According to r²SCAN with HSE06 band edges, a Mg-on-Si antisite defect in MgSiP₂ [Pna2₁] (remark: further charges may be stable) has a (-/2-) charge transition level above the VBM of 0.91 eV and a (-/2-) charge transition level below the CBM of 1.64 eV. At the HSE06 level, interstitial H in cadmium sulfide (CdS) [P6₃mc] (remark: further charges may be stable) shows a (+/-) charge transition level above the VBM of 2.13 eV and a (+/-) charge transition level below the CBM of 0.04 eV. At the r²SCAN+rVV10 with HSE06 band edges level, a S self-interstitial in InAsS₃ [Pnma] (remark: further charges may be stable) shows a spectral width of the emission at T = 300 K (e⁻ capture, initial q = +1) of 0.33 eV. At the HSE06 level, the (110) surface of Ba3BiRuIrO9 [Cc] (ending in BaBi0.5 (out of Ba2Bi2) over O and 2 O, from the bulk band edges) shows an electron affinity χ of 2.28 eV. According to HSE06, the (100) surface of Ca2CoSi2O7 [P-421m] (ending in O over Ca, from the bulk band edges) has an electron affinity χ of 2.23 eV. According to r²SCAN, the (101̄) surface plane of hafnium niobium carbide (Hf₅NbC₆) [C2/m] (terminated by Hf₅NbC₆ over Hf₅NbC₆) has a mean tensile surface stress (τ11 + τ22)/2 of 3.2 N/m. At the r²SCAN on a learned potential's paths level, N vacancy diffusion in tantalum nitride (Ta₅N₆) [P6₃/mcm] (path: the easiest that leads in all three directions) shows a migration energy for three-dimensional diffusion of 5.03 eV. According to HSE06, a CuSb₂F₁₂(100) slab [P1̄] (terminated by F over F, from the bulk band edges) has an E_vac − E_VBM of 11.41 eV. According to r²SCAN, Cl migration by the vacancy mechanism in Al2O3 (θ-phase, on O's site, paired with a vacancy of O, charge +3) (remark: this method missed its lab check) has a ΔEm ([0 1 0] direction) of 2.41 eV. According to r²SCAN with HSE06 band edges, Si at the As position in Cu₃AsS₄ [I4̄2m] (in the growth limit that most favours this defect) (remark: further charges may be stable) has an E_f(q = -1, EF = E_VBM) of 0.31 eV. According to r²SCAN with HSE06 band edges, an O vacancy defect in rutile (TiO₂) (remark: further charges may be stable) has a (2+/+) charge transition level above the VBM of 3.16 eV and a (2+/+) charge transition level below the CBM of 0.22 eV. At the r²SCAN+rVV10 level, gallium rhodium fluoride (GaRhF₆) [C2/m] shows a monolayer thickness t (top to bottom atomic plane) of 2.49 angstrom, an interlayer distance in the bulk crystal of 4.10 angstrom and a shortest interatomic distance between layers of 2.86 angstrom. According to r²SCAN with HSE06 band edges, Mn on Y's site in YAl7N8 [Cm] (remark: Its formation energy is below zero at every Fermi level, so either the crystal takes up this defect in bulk, or a competing phase that would limit it isn't listed) has an emission linewidth at 300 K for hole capture by the -1 charge state of 0.57 eV. According to r²SCAN with HSE06 band edges, F at the S position in mercury zinc sulfide (HgZn₂S₃) [Fdd2] (16b (0.02, 0.42, 0.62)) has an emission linewidth at 300 K for hole capture by the -1 charge state of 0.39 eV. At the r²SCAN level, a L21 Cu₂HfAl(111) slab (terminated by half a plane of Cu over Hf and, on the other side, terminated by half a plane of Cu over Al) shows a surface energy γ̄ (mean of top and bottom surfaces) of 2.03 J m⁻² and a directionally averaged mean tensile surface stress f of 2.4 N/m. According to r²SCAN, the (211) surface plane of barium calcium rhenium oxide (Ba₂CaReO₆) [P1̄] (terminated by O over O and Ba₂CaReO₂) has a surface energy σ of 1.02 J m⁻². At the r²SCAN with HSE06 band edges level, an O vacancy defect in monoclinic La₂Ti₂O₇ (Wyckoff site 2a, x = 0.4, y = 0.76, z = 0.06) (remark: further charges may be stable) shows an emission linewidth at 300 K for hole capture by the +1 charge state of 0.63 eV. At the r²SCAN+rVV10 level, a random alloy of Zr0.926Te0.074Se2 [P-3m1] shows a mixing enthalpy of 4.1 meV per atom, a regular-solution interaction parameter of 0.181 eV per shared site, a density of 5.40 g/cc and a relative volume deviation from Vegard's law of 0.3 %. At the HSE06 level, a LaNiB₃O₇(110) slab [Cmme] (terminated by half a plane of BO over O, from the bulk band edges) shows an electron affinity χ of 3.05 eV. At the r²SCAN+rVV10 with HSE06 band edges level, F at the O position in ZrOTe [P4/nmm] (remark: further charges may be stable) shows a (+/0) charge transition level above the VBM of 1.25 eV and a (+/0) charge transition level below the CBM of 0.04 eV. According to r²SCAN+rVV10, the (130) surface of Sr4SnSe5 [I4] (ending in Sr4SnSe5 over Sr4SnSe5, from the bulk band edges) has an electron affinity χ of 2.08 eV. At the r²SCAN with HSE06 band edges level, N at the O position in pyroxene CaZnGe₂O₆ (8f (0.14, 0.03, 0.02)) shows an E_ZPL (electron capture, initial charge 0) of 2.73 eV, a relaxation energy for electron capture in charge state 0 of 1.37 eV, a mean phonon energy of the q → q − 1 electron-capture transition with q = 0 of 54 meV, a Huang–Rhys factor (lower bound) for electron capture in the 0 charge state of 25.2, a classical electron capture barrier for charge state 0 of 0.34 eV and an emission peak energy for radiative electron capture in charge state 0 of 1.37 eV. At the r²SCAN level, a monoclinic ZnAs₂(001) slab (terminated by 2 As over ZnAs, from the bulk band edges) shows an E_vac − E_VBM of 5.09 eV. At the r²SCAN with HSE06 band edges level, Mg at the Ho position in terbium holmium sulfide (TbHo₃S₆) [P2₁/m] (Wyckoff 2e, fractional coordinates (0.16, 0.25, 0.58), defect formation energy minimized over allowed chemical potentials) (remark: further charges may be stable) shows an E_f(q = +1, EF = E_VBM) of 0.84 eV and an E_f(q = -1, EF = E_VBM) of 1.28 eV.